compound; case; theory; remark; log10 of the net turnover frequency in s⁻¹ at 250 °C, neglecting competing reactions; log10 of the net turnover frequency in s⁻¹ at 400 °C, neglecting competing reactions; log10 of the net turnover frequency in s⁻¹ at 550 °C, neglecting competing reactions
a-SiO2 (4.1 OH/nm²); "reaction O-[C4H12NSi]* + MoO2Cl2 → O-MoOCl2(O[C4H12NSi])* at a full inhibitor layer of bis(dimethylamino)dimethylsilane (bound by SiMe2(NMe2)2 + H* → SiC4H12N* + C2H7N; 2.1 per nm²), 10 Pa gas pressure, 1.45 nm² cell"; transition-state theory on HSE06-D3(BJ)//r2SCAN+rVV10; "not checked against measurements; one patch of a glass that a learned potential made; the product can fall back, so it assumes a further step that takes 1 s; the slab has a lower form; with estimated vibrations"; -12.8; -11.3; -11.7